DFT results

Within DFT (r2SCAN), Ar trapped at a vacancy in Rh (Fm-3m) (Ar next to 12 Rh) is found to have a d_min(Ar-Rh) of 2.77 Å and an Ar–vacancy distance (vacancy on the nearest ideal Rh site) of 0.00 Å.